DFT results

## Ga2In2S3Se [P3m1, trigonal], at p = 3 GPa
HSE06+D3 results
volumetric change: -8.470 %

## AlB2N3 [I-4m2, tetragonal], at p = 6 GPa
r²SCAN results
volumetric change: -1.855 %

## AgAuZn2Zr2 [P-6m2, hexagonal], at p = 2.5 GPa
r²SCAN results
volumetric change: -1.968 %

## Ga2GeSe [I-42d, tetragonal], at p = 2 GPa
HSE results
volumetric change: -3.144 %

## BiInO6SbSc [R3, rhombohedral], at p = 8 GPa
r²SCAN results
volumetric change: -11.79 %

## Ga2YZn2 [I4/mmm, tetragonal], at p = 1.5 GPa
r²SCAN results
volumetric change: -1.671 %

## Ga2STe [R3m, rhombohedral], at p = 2 GPa
r²SCAN+D3(BJ) results
volumetric change: -5.504 %

## BPSi2 [I-42d, tetragonal], at p = 4 GPa
HSE results
volumetric change: -2.900 %